8-formula-unit perovskite BaZrO3 cell containing 1 N and 1 F in place of O atoms, lowest arrangement found, stress-free, space group Pmm2, pseudocubic axes a ≤ b ≤ c, single domain at 0 K and fixed strain by r²SCAN+rVV10 with PBEsol's Born charges and ε∞ (remark: not checked against measurements; its symmetry isn't settled) => ΔD/(ε_0 ΔE) along c between E = ±1 MV/cm 48.0, induced polarisation along the c axis at 1 MV/cm 4.16 μC cm⁻², ESD at 1 MV/cm along c 2.07 J/cm³
amorphous oxide with a metal composition of In:Ga:Zn = 1:2:1, Ga atom (neighbours O at 1.97, 1.99, 2.00 and 2.00 Å; H at 1.57 Å; nearest metal Ga at 2.99 Å; 1.57 Å from the defect) at interstitial H (charge -1; as H on metal; nearest metals Ga at 1.6 Å, Ga at 2.7 Å, Ga at 2.9 Å, Zn at 3.2 Å and Zn at 3.4 Å) by DFT-r2SCAN (remark: not checked against measurements; a learned potential made the glass; usually not the lowest form at this charge; without the cell's charged background, about 0.2 eV higher per unit of positive charge; with the core hole its sign may differ) => initial-state Ga 1s core-level shift (CLS) from the mean Ga binding energy in the defect-free film 0.08 eV, initial-state chemical shift of the Ga 1s XPS binding energy from the same atom's defect-free value -0.41 eV
amorphous Hf2Si2O5N2, one H2 molecule, at one cell's bottleneck, in a ring of 3 Hf, 2 Si, 1 N and 4 O atoms, centred 1.57 Å from the nearest atom of the undisturbed glass, closest contact H to O 1.69 Å by PBE0-D3(BJ) on r²SCAN+rVV10 geometries (remark: not checked against measurements; a learned potential made the glass; bonds of the glass change) => E_TS − E_gas for permeation (TS: highest point of the easiest path through the glass, gas: free-gas reference state) 1.60 eV, activation energy for diffusion, from the most stable site to the top of the easiest path through the glass 1.92 eV
wet-etch step in which aqueous HF2⁻ breaks the Ge-O bond of the GeO2 cluster model Ge(OGeH3)2(OH)-OGeH3, 3 further explicit waters, etchant at 1 mol/L, associative path by r²SCAN-D4/SMD//B3LYP-D4 (remark: this method missed its lab check; the change with temperature is unreliable) => base-10 logarithm of the per-bond Eyring rate in s⁻¹ at 80 °C and an etchant concentration of 1 mol L⁻¹ 6.4
4H-silicon carbide [P6_3mc, no. 186], oxygen-nitrogen pair (O(C)–N(C)), on the hexagonal site of C and the quasi-cubic site of C, net spin 1 μB at charge 0 and 0 μB at charge -1, in a metastable form at charge 0 by DFT-HSE06 (remark: one charge is never the lowest (negative U); it has rearranged away from the named sites) => mass-weighted displacement ΔQ between charge states 0 and -1 4.46 amu^½ Å, largest single-atom relaxation between charge states 0 and -1 0.90 Å
gaseous AsH3, name: arsine by G0W0@ωB97X-D3(BJ)//ωB97X-D3(BJ) (remark: not checked against measurements) => vertical ionization energy from occupied level 3 (counted from the HOMO, degenerate levels as one) 20.7 eV
a-HfO2/ML-MoS2, O vacancy (charge +2; 1.1 Å into the amorphous HfO2 from the interface; nearest its centre are O at 1.1 Å, Hf at 1.9 Å and Hf at 2.5 Å) in a stack by PBEsol on HSE06+D3(BJ) geometries (remark: atoms' shifts narrowly missed their lab check; one small model of the interface; the defect has rebonded away from its first site) => defect-induced O 1s core-level binding-energy shift without final-state effects, for an individual atom 3.4 Å from the defect centre 0.30 eV, defect-induced O 1s core-level binding-energy shift without final-state effects, for an individual atom 3.6 Å from the defect centre 0.73 eV, defect-induced O 1s core-level binding-energy shift without final-state effects, for an individual atom 3.7 Å from the defect centre 0.31 eV, defect-induced O 1s core-level binding-energy shift without final-state effects, for an individual atom 4.0 Å from the defect centre 0.67 eV, defect-induced O 1s core-level binding-energy shift without final-state effects, for an individual atom 4.1 Å from the defect centre 0.17 eV
cadmium telluride, interstitial boron diffusion, path: the lowest for long-range travel, charge +3 by DFT-r2SCAN (remark: not checked against measurements) => E_m(ΔV/V_0 = -1.5%, hydrostatic strain) 0.974 eV, E_m(ΔV/V_0 = +1.5%, hydrostatic strain) 1.125 eV, minimum hopping barrier among orientations at ε_biaxial = -2% in the (001) plane 0.983 eV, minimum hopping barrier among orientations at ε_biaxial = +2% in the (001) plane 1.100 eV, diffusion barrier for the most favourable orientation under uniaxial [110] loading, strain -1% 1.016 eV, diffusion barrier for the most favourable orientation under uniaxial [110] loading, strain +1% 1.044 eV